Calculated properties

## Mg2GeS4 (Fd-3m)
DFT-r2SCAN results
ΔHf: -1.1 eV per atom

## HfIrCuIn intermetallic (F-43m)
DFT-HSE06 results
calculated energy band gap: 0.0 eV

## AlGa4N2As3 (R3m), pressurized to 5 GPa
r2SCAN+rVV10 results
density of states N(E) averaged over approximately EF ± 0.2 eV: 0.058 states/eV per atom

## Mg2MoInO6 (magnesium molybdenum indium oxide) (R3), (0001) biaxial strain, ε = -1%
SCAN results
net magnetic moment μ: 0.1 Bohr magnetons per atom